Computed values

Task: estimate the PBE result for InFe2GaO6 (P-3m1) (+1.5% biaxial strain in the (10-10) plane).
Answer: average volume per atom 11.6 Å³ per atom

Task: estimate the PBEsol result for LiCo4PBi2 (P4/mmm, no. 123).
Answer: average volume per atom 18.9 Å³ per atom

Task: estimate the PBEsol result for Cd7ZnS4Te4 (R3m, no. 160) (uniaxial strain ∥ [0001]: +2%).
Answer: average volume per atom 28.7 Å³ per atom

Task: estimate the PET-OMat-S (machine-learned potential) result for SnGe7 (Pmm2, no. 25) (-0.8% biaxial strain parallel to (001)).
Answer: average volume per atom 25.2 Å³ per atom